With DFT-PBEsol, we obtain for a neutral vacant Co site in CoCuNi (space group #156) (simulation box of 27 atoms) a mean outward relaxation of the nearest neighbours around the defect of -0.021 Å and a largest atomic shift in the host crystal of 0.053 Å.
With DFT-r2SCAN, we obtain for a neutral vacant Ru site (site 2 of 3) in Ir5Ru3 (space group #38) (simulation box of 32 atoms) a mean outward relaxation of the nearest neighbours around the defect of -0.015 Å and a largest atomic shift in the host crystal of 0.035 Å.
Calculations on a neutral vacant Si site in C2SiZr (space group #160) (simulation box of 28 atoms) with DFT-r2SCAN yield a mean outward relaxation of the nearest neighbours around the defect of 0.447 Å and a largest atomic shift in the host crystal of 0.534 Å.
Calculations on a neutral vacant Se site (site 1 of 7) in Hf3Se7TaTe (space group #156) (simulation box of 36 atoms) with PBE+D3(BJ) yield a mean outward relaxation of the nearest neighbours around the defect of 0.274 Å and a largest atomic shift in the host crystal of 0.294 Å.
Calculations on a neutral vacant Al site (site 1 of 3) in Al5GaN6 (space group #146) (simulation box of 48 atoms) with DFT-PBE yield a mean outward relaxation of the nearest neighbours around the defect of 0.218 Å and a largest atomic shift in the host crystal of 0.225 Å.
Calculations on a neutral vacant Si site in GeO4Si (space group #65) (simulation box of 24 atoms) with DFT-PBEsol yield a mean outward relaxation of the nearest neighbours around the defect of 0.123 Å and a largest atomic shift in the host crystal of 0.190 Å.
Calculations on neutral antisite W on the Nb sublattice in Nb2W (space group #164) (biaxial ε∥ = +1% in (0001) ({111} in cubic indices), 27 atoms/cell) with DFT-PBE yield a mean outward relaxation of the nearest neighbours around the defect of -0.021 Å and a largest atomic shift in the host crystal of 0.029 Å.
With DFT-PBEsol, we obtain for a neutral Ba-on-Sr antisite in BaSrTiO4 (space group I4mm) (35-atom cell) a mean outward relaxation of the nearest neighbours around the defect of 0.049 Å and a largest atomic shift in the host crystal of 0.077 Å.
Calculations on a neutral Li vacancy in chalcopyrite LiInTe2 (space group I-42d) (32-atom cell) with DFT-r2SCAN yield a mean outward relaxation of the nearest neighbours around the defect of -0.141 Å and a largest atomic shift in the host crystal of 0.150 Å.
Calculations on a neutral vacant Si site (site 4 of 5) in GeSi7Ti8 (space group #12) (simulation box of 32 atoms) with DFT-PBEsol yield a mean outward relaxation of the nearest neighbours around the defect of -0.014 Å and a largest atomic shift in the host crystal of 0.063 Å.
Calculations on neutral antisite As on the Ga sublattice (site 1 of 6) in AsGa6Sb5 (space group #156) (simulation box of 36 atoms) with DFT (LDA) yield a mean outward relaxation of the nearest neighbours around the defect of 0.122 Å and a largest atomic shift in the host crystal of 0.182 Å.
Calculations on a neutral vacant S site in β-gallium(II) sulfide ((0001)-oriented, in-plane biaxial strain of +1%, supercell size 32 atoms) with PBE+D3(BJ) yield a mean outward relaxation of the nearest neighbours around the defect of -0.182 Å and a largest atomic shift in the host crystal of 0.184 Å.